Simulation summary

| Formula | Symmetry | Case | Theory | Energy relative to the unstrained cell [meV/atom] | Shear stress [GPa] |
|---|---|---|---|---|---|
| ordered Ba0.5Sr0.5CaSn | Pmn21 | [001]–[100] shear strain: +3.6% | PBEsol | 3.633 | 0.917 |